reactant complex of the gas-phase reaction Ru(EtCp)(dmpd) + C6H5OH → Ru(OC6H5)(EtCp) + Hdmpd, singlet; second reactant: a molecular model of a phenolic hydroxyl; surface modeled: an oxidised carbon mask, or a resist; Hdmpd: 2,4-dimethyl-1,3-pentadiene, dmpd: 2,4-dimethylpentadienyl by PW6B95-D3(BJ)//ωB97X-D3(BJ) (remark: not checked against measurements) → ΔH(298 K) relative to separated reactants -40.0 kJ mol⁻¹
gaseous HfF(OH)3, name: fluorotrihydroxohafnium by ωB97M-V without VV10//ωB97X-D3(BJ) (remark: not checked against measurements) → mean static electronic polarisability 7.37 Å^3
hydrogenated a-SiC containing 42 atom % H (Si₄₀C₄₄H₆₀ supercell), reaction Si-CH3 + H2O → Si-OH + CH4 of one molecule with one Si-CH3 bond, single 1.85 Å bond chosen for low ETS, 4 C around the attacked Si, 3 H and 1 Si around the leaving C, whose other bonds make 105°, 111° and 116° with this one by PBE0-D3(BJ) on r²SCAN+rVV10 geometries (remark: the glass is a bond-switching model) → theoretical Eg (Γ point, unreacted cell without the molecule) 4.57 eV, theoretical cell bandgap at the Γ point with the molecule adjacent, prior to reaction 4.58 eV, theoretical Γ-point band gap of the cell at the transition state 4.53 eV, theoretical Γ–Γ gap of the periodic cell in the product configuration 4.58 eV
native copper oxide modeled as Cu₂O(100) with 5.6 bridging OH nm⁻², reaction Ru(EtCp)2 → C14H17Ru* + H* (by C-H scission; Ru(EtCp)2 = bis(ethylcyclopentadienyl)ruthenium) at a full inhibitor layer of aniline (bound by aniline + OH* → C6H6N* + H2O; 4.2 per nm²), 1.43 nm² periodic slab, gas held at 10 Pa by transition-state theory on r²SCAN+rVV10 (remark: not checked against measurements; a surface atom is drawn up, over an unknown barrier; from a constrained structure, not a true saddle; the final products' energy is unknown; with estimated vibrations) → base-10 logarithm of the per-site net rate in s⁻¹ at 150 °C, assuming no competing reactions -34.7, base-10 logarithm of the per-site net rate in s⁻¹ at 250 °C, assuming no competing reactions -28.1, base-10 logarithm of the per-site net rate in s⁻¹ at 350 °C, assuming no competing reactions -23.7
amorphous SiO2 with 4.1 OH per nm², reaction O-H* + HfI4 → O-HfI3* + HI, 1.45 nm² cell, gas at 10 Pa by transition-state theory on r²SCAN+rVV10 (remark: this method missed its lab check on sticking probabilities; one patch of a glass that a learned potential made; the adsorbed and transition states count from slightly different forms of the surface; the slab has a lower form) → base-10 logarithm of the per-site net rate in s⁻¹ at 150 °C, assuming no competing reactions 4.0, base-10 logarithm of the per-site net rate in s⁻¹ at 250 °C, assuming no competing reactions 3.9, base-10 logarithm of the per-site net rate in s⁻¹ at 350 °C, assuming no competing reactions 3.9, base-10 logarithm of the per-site net rate in s⁻¹ at 450 °C, assuming no competing reactions 3.8
HNEtMe adsorbed on bare Si(100), with buckled dimers (p(2×2)), 0.85 intact molecules per nm² by rev-vdW-DF2//r²SCAN+rVV10 (remark: the same calculation in r2SCAN+rVV10 missed its lab check) → adsorption energy (negative if bound) -1.87 eV
gaseous SiMe(NEt2), name: (diethylamido)(methyl)silicon by ωB97M-V without VV10//ωB97X-D3(BJ) → magnitude of the dipole moment 2.09 D
Al(CH₃)BrCl(ads) → Al(CH₃)Cl(ads) + Br(ads) on Al₃Sc(111) with mixed Al/Sc termination by RPBE//rev-vdW-DF2 (remark: this method puts whole depositions too far uphill) → reaction energy E_rxn, non-interacting separate adsorbates -0.21 eV
the gas-phase reaction CH3CH(CH3)NHCCH → CH3CHCH2 + CHCNH2 by rev-vdW-DF2//PBE0-D3(BJ) (remark: the same calculation in ωB97M-V missed its lab check on main-group barriers) → ΔH‡ at 298 K for one step 232.7 kJ mol⁻¹
gaseous PbF2⁺, doublet, cation of: lead difluoride by ωB97X-D3(BJ) → Pb Hirshfeld charge 1.28 e, Hirshfeld (stockholder) charge of each F atom -0.14 e, Hirshfeld spin on Pb 0.33, Hirshfeld ρs per F atom 0.33
one Ga atom on free-standing graphene with a divacancy whose 4 rim atoms are each terminated by one H by RPBE on r²SCAN+rVV10 geometries (remark: not checked against measurements) → Eb for penetration through the sheet, from the landing site 1.80 eV
otherwise H-covered GaN(0001), with one Sc atom in the nearest like top site that isn't bonded to the site, reaction NH3(g) + CH3* → NH2* + CH4(g) (exchange with a surface group; the molecule's H atom bonds to the surface group's C atom, and the rest of the molecule stays on the surface) at a surface Ga atom, H on three top atoms in four, a neighbouring Ga bears H, 1.05 nm² cell by RPBE//r²SCAN+rVV10 (remark: not checked against measurements; includes a rearrangement after desorption; the surface rearranged as it relaxed) → product desorption energy -0.67 eV
zirconium silicide ZrSi₂ in Cmcm, #63, complex of one Si atom on an Zr site and one Zr vacancy by PBEsol + transition-state theory with r²SCAN vibrations (remark: the same calculation in r2SCAN missed its lab check on diffusion in compounds; a lower path may exist) → log₁₀ of the defect's own diffusivity parallel to a (cm²/s, not multiplied by defect concentration) at 300 °C -29.1
Co_2 on clean β-Si₃N₄(0001), putative global minimum, unreacted with the surface by rev-vdW-DF2 (remark: the same calculation in r2SCAN+rVV10 missed its lab check; the surface is metastable, as it has a lower form) → energy released per atom when isolated adatoms aggregate into the cluster (positive if exothermic) 0.02 eV, detachment energy of one atom to an isolated adatom 0.03 eV, ΔE per atom relative to bulk metal 0.63 eV, energy released per atom on forming the adsorbed cluster from free gas-phase atoms (positive if exothermic) 4.54 eV
a-In–Ga–Zn–O with cation ratio In:Ga:Zn = 1:3:2, Ga atom (bonded to 4 O; 3.47 Å from the defect) at an O vacancy holding two H (charge 0; as two H on metals; the missing O was bonded to 2 In, 1 Ga and 1 Zn; nearest metals In at 1.6 Å, Ga at 1.8 Å, Zn at 2.7 Å, In at 3.3 Å and Ga at 3.8 Å) by r2SCAN (remark: such values missed their lab check; a learned potential made the glass; the structure isn't a minimum in HSE06; includes a lasting rearrangement of the glass; the sign means little, as η is near 1) → ⁷¹Ga QCC (C_Q) -11.2 MHz, EFG asymmetry parameter η 0.92
an isolated pair of neutral He and La atoms, lowest electronic state found, positive if the La end is positive by scalar-relativistic r²SCAN → μ at 0.35 Å separation 2.63 D, μ at 0.4 Å separation 2.85 D, μ at 0.45 Å separation 2.59 D, μ at 0.5 Å separation -0.56 D, μ at 0.6 Å separation -0.67 D, μ at 0.7 Å separation -0.15 D
hydrogen interstitial near the heterointerface of an amorphous Al₂O₃ film on amorphous SiO₂, 2.5 Å from interface 2 in a-Al₂O₃, bonded to 1 O for q = +1 and to 2 Al for q = -1 by HISS (remark: one site in one model; a metastable level in HSE06; the same calculation in HSE06 missed its lab check) → thermodynamic transition level ε(0/-1) relative to the valence band maximum of amorphous Al₂O₃ 2.66 eV
monoclinic ZrO₂ in P2₁/c, #14, Cr_Zr center, μ_tot(q = 0) = 2 μB, μ_tot(q = -1) = 3 μB by r2SCAN (remark: such values missed their lab check) → spectral width of the emission at T = 0 K (e⁻ capture, initial q = 0) 0.60 eV
isolated Ru adatom on strained Ir(111) (in-plane εxx = εyy = −3%) by r²SCAN+rVV10 → adatom–Ir bond length (shortest) at the lowest-barrier diffusion transition state 2.42 Å, height above the topmost atom of the clean surface at the saddle point of the lowest-barrier hop 2.02 Å, q_Bader at the saddle point of the easiest hop 0.38 e, absolute Hirshfeld spin moment of the adatom at the saddle point of the easiest hop 2.47 μ_B
O-deficient site (V_O) with added H close to the a-HfO₂/a-In₃GaZn₂O₈ interface, 2.9 Å deep in a-In₃GaZn₂O₈, measured from interface 1 by r2SCAN (remark: one site in one model; includes a wider rearrangement of the stack; a lower structure may be missing; the passivant doesn't stay bonded at the defect; its depth differs with its charge; not checked against measurements) → E_bind (> 0 if bound) relative to interstitial H 6.3 Å into amorphous In₃GaZn₂O₈, EF at VBM (a-In₃GaZn₂O₈) -0.02 eV, binding energy (positive if bound) relative to interstitial H 6.3 Å into the amorphous In₃GaZn₂O₈, Fermi level at mid-gap of amorphous In₃GaZn₂O₈ -0.02 eV, hydrogen binding energy with respect to interstitial H 6.3 Å into amorphous In₃GaZn₂O₈ (positive = bound), Fermi level at the conduction-band minimum of amorphous In₃GaZn₂O₈ -0.02 eV
pristine monoclinic HfO₂(001), etch step CF3I(g) → CF3 (on 1 O) + I (on 2 Hf) (CF3I breaking its C-I bond), periodic surface cell, 1.06 nm² in area by RPBE//r²SCAN+rVV10 (remark: not checked against measurements; the surface is metastable, as it has a lower form) → adsorption energy of the reactant in the initial state, negative when bound 0.17 eV, product energy with respect to the separated reactants -1.43 eV
intermetallic Al₆Re in Cmcm, #63, Alᵢ center by r²SCAN + dilute-defect thermodynamics (remark: not checked against measurements; a host atom left its site as it relaxed) → low-temperature effective formation energy at exact stoichiometry 1.24 eV
H-passivated Si(100)-2×1 surface (one H per dimer atom) relative to amorphous SiO₂ with 4.1 OH groups per nm², initial uptake of tricarbonyl(trimethylenemethane)ruthenium after the inhibitor (dimethylamino)trimethylsilane (100 Pa; a full layer wherever it stays), P_prec = 10 Pa by transition-state theory on rev-vdW-DF2//r²SCAN+rVV10 (no better than guessing on published processes) (remark: this method missed its lab check on sticking probabilities; first steps on ideal surfaces, not a film's selectivity; one patch of a glass that a learned potential made; the limits are for a further step that takes 1 s or no time; the reference surface relaxed to a lower form; the slab has a lower form; this approach missed its lab check on selectivity; uptake on H-terminated Si is rough; uptake on SiO2 is rough) → lower limit of log₁₀[r_uptake(H-terminated Si)/r_uptake(SiO₂)] at 150 °C 19.0, lower limit of log₁₀[r_uptake(H-terminated Si)/r_uptake(SiO₂)] at 250 °C 15.8, high end of the range of log10(rate of uptake on Si with H termination / rate on SiO₂) at 150 °C 24.3, high end of the range of log10(rate of uptake on Si with H termination / rate on SiO₂) at 250 °C 21.4
slab of Pca2_1 ZrO₂(111) in contact on both sides with the (111) surface of short-circuited platinum electrodes, 6 cation monolayers, single-domain state, abrupt contacts to face-centred cubic Pt strained onto the film, P defined relative to centrosymmetric cubic fluorite by RPBE on r²SCAN+rVV10 geometries (remark: the same calculation in HSE06 missed its lab check) → conduction-band offset from the electrode Fermi level (P away from the interface) 2.02 eV, φBn at the interface where P points from the film into the electrode 1.95 eV, Φp (P pointing away from the interface) 1.90 eV, depth of the valence-band maximum below the electrode Fermi level (P toward the interface) 1.97 eV
organosilicate glass (SiCOH) with CH3/Si = 2/3 (Si₂₇C₁₈O₄₅H₅₄ model), reaction Si-O + NH3 → Si-NH2 + H-O of one molecule with one Si-O bond, one bond chosen as representative, 1.63 Å long, coordination 3 O + 1 C at the attacked Si and 2 Si at the leaving O, angle at that O 148° by r²SCAN+rVV10 (remark: the glass is a bond-switching model; rough, as the saddle's unstable mode wasn't resolved) → zero-point energy correction to the transition-state energy relative to the free gas and the empty glass 0.06 eV
clean (111) facet of Cu, reaction OctSH → C8H17S* + H* (by S-H scission; OctSH = 1-octanethiol), 1.48 nm² of surface per supercell by r²SCAN+rVV10 → dTS(S–H) of the bond cleaved in the reaction 1.71 Å, lower bound on the imaginary frequency of the transition state 1000 cm⁻¹, zero-point correction to the TS energy referenced to the separated reactants -0.19 eV
reactant complex of the gas-phase oxidative addition Ru(cymene) + HCl → RuH(cymene)Cl, triplet; cymene: p-cymene by ωB97X-D3(BJ) (ωB97X-V for some structures) → entropy relative to the separated reactants at 298 K and 1 bar -124.9 J/(mol K)
N₂H₄/r-TiO₂(110) (clean), 0.87 intact molecules per nm² by ωB97M-V//r²SCAN+rVV10 (remark: depends on the slab's thickness) → adsorption energy (negative if bound) -1.97 eV
gaseous Hf(NMe2)4(PH3) by PBE0-D3(BJ) → magnitude of the dipole moment 1.73 D, HOMO level -5.44 eV, theoretical HOMO/LUMO gap, ΔEH-L 5.03 eV, zero-point vibrational energy 921.5 kJ mol⁻¹, standard-state entropy at 298 K 687 J/(mol K), harmonic vibrational frequency of the most intense IR band 990 cm⁻¹
Er-doped wurtzite GaN with Er on 33.3% of cation sites, zero external stress, random alloy modelled by one Ga₃₂Er₁₆N₄₈ SQS by r²SCAN+rVV10 (remark: not checked against measurements) → open-circuit LA velocity along c, vL^D 5.79 km/s
amorphous MoO₃ with an OH density of 4.1 nm⁻², as a model of native Mo oxide, reaction AcOH → OAc* + H* (by O-H scission; AcOH = acetic acid), 1.46 nm² of surface per supercell by rev-vdW-DF2//r²SCAN+rVV10 (remark: r2SCAN+rVV10 missed its lab check on barriers; a lower path may exist; one patch of a glass that a learned potential made) → activation energy from the adsorbed state 0.68 eV, TS energy relative to separated reactants -0.35 eV
polar orthorhombic (space group No. 29) HfO₂ co-substituted with Y (12.5% of cation sites) and Ge (6.25% of cation sites) plus compensating O-site vacancies (3.12% of O sites), no applied stress, one quasirandom Hf₂₆Y₄Ge₂O₆₂ supercell, lowest-energy route found for polarity inversion of 32 f.u., path unconstrained by HSE06 on r²SCAN+rVV10 geometries (remark: not checked against measurements) → switching barrier Eb 22.6 meV per formula unit